With optPBE-vdW, we obtain for H₂Pb₂SOI₂ in #8 a mh* (harmonic average over directions) of 1.234 m_0.

Calculations on Li2MgBr2Cl2 in Cmmm with PBEsol (remark: doubtful) yield a mh* (harmonic average over directions) of 0.841 m_0.

Calculations on ordered NaGaTe₀.₅Se₁.₅ in #5 with r²SCAN yield a mh* (harmonic average over directions) of 0.508 m_0.

Calculations on KRb3Br2Cl2F4 in Amm2 with r²SCAN+D3(BJ)-ATM yield a mh* (harmonic average over directions) of 2.689 m_0.

Calculations on ordered PbS₀.₈Se₀.₂ in #160 with r²SCAN yield a mh* (harmonic average over directions) of 0.956 m_0.

Calculations on ordered MgZnSn₀.₅Si₀.₅O₄ in #12 with HSE06 (remark: doubtful) yield a mh* (harmonic average over directions) of 1.480 m_0.

With HSE06, we obtain for GdCuO₂ in #194 a mh* (harmonic average over directions) of 3.033 m_0, a GH of 35.20 GPa, a Hill-averaged Young's modulus of 96.19 GPa, an elastic tensor component C11 of 183.7 GPa, an elastic tensor component C12 of 66.73 GPa and an elastic tensor component C13 of 84.73 GPa.

With BEEF-vdW, we obtain for CsBa₂O₆At in #148 a mh* (harmonic average over directions) of 2.199 m_0.

Calculations on Rb₂KIrO₆ in #225 with PBEsol (remark: doubtful) yield a mh* (harmonic average over directions) of 3.986 m_0.

Calculations on RbLaSnBr₆ in #149 with r²SCAN (remark: doubtful) yield a mh* (harmonic average over directions) of 4.034 m_0.

Calculations on Cs2Te5 in C2/m with WC yield a mh* (harmonic average over directions) of 0.418 m_0.

Calculations on Mg₂HgTe₃ in #9 with r²SCAN yield a mh* (harmonic average over directions) of 0.346 m_0.